First-principles data

Q: What does PBEsol on r²SCAN geometries give for Hf diffusion by exchange with a vacancy in TiRu (Pm$\bar{3}$m) (substituting for Ti, as a complex with a vacant Ti site) (remark: not checked against measurements; activation energies built on it missed their lab check)?
A: The activation energy for migration in three dimensions is 2.77 eV and the highest saddle-point energy for solute jumps, relative to the most stable solute–vacancy pair is 2.77 eV.

Q: What does RPBE on r²SCAN geometries give for Ga diffusion by exchange with a vacancy in rhodium aluminide (Pm$\bar{3}$m) (substituting for Al, as a complex with a vacant Al site) (remark: not checked against measurements; activation energies built on it missed their lab check)?
A: The activation energy for migration in three dimensions is 1.95 eV and the highest saddle-point energy for solute jumps, relative to the most stable solute–vacancy pair is 1.57 eV.

Q: What does r²SCAN give for $\mathrm{Rh_{i}}$ diffusion in AlTi$_{2}$C (P6$_{3}$/mmc) (remark: not checked against measurements)?
A: The migration energy in the (001) plane is 0.50 eV, the E$_{m}$ (3D), upper bound is 8.08 eV and the formation energy of the highest transition state for Rh migration, referenced to bulk Rh is 0.24 eV.

Task: estimate the PBEsol on r²SCAN geometries result for $\mathrm{Re_{i}}$ diffusion in ruthenium monosilicide (Pm$\bar{3}$m) (remark: not checked against measurements).
Answer: activation energy for migration in three dimensions 1.31 eV, formation energy of the highest transition state for Re migration, referenced to bulk Re 9.10 eV, E$_{int}$ − E$_{min}$, with E$_{int}$ for the true interstitial and E$_{min}$ for the lowest-energy form, on a host site 0.87 eV and interstitial migration energy E$_{m}$ along a path that never takes a substitutional site 0.45 eV